Calculated properties

CHGNet 0.3.0 (machine-learned potential) gives trigonal ordered Ge0.25Si0.75 (#156) (biaxially strained by -3% in the (0001) plane) a strain-induced change in total energy of 14.84 meV per atom and a ⟨σ_∥⟩ (tension positive) of -3.456 GPa.
r2SCAN+D3(BJ) gives Ga4TeSe3 (P-3m1) (+6.75% shear strain between [11-20] and [0001]) a strain-induced change in total energy of 2.716 meV per atom and a shear stress τ of 0.389 GPa.
GGA-PBEsol predicts that tetragonal PbTiN2 (#129) (biaxially strained by -1.2% in the (100) plane) has a strain-induced change in total energy of 2.286 meV per atom and a ⟨σ_∥⟩ (tension positive) of -2.234 GPa.
PET-OMAD-S (machine-learned potential) predicts that hexagonal ordered Nb0.8Ta0.2N (#187) (+2% strain applied along the [0001] axis) has a strain-induced change in total energy of 8.379 meV per atom and a uniaxial stress (+ tensile, − compressive) of 12.32 GPa.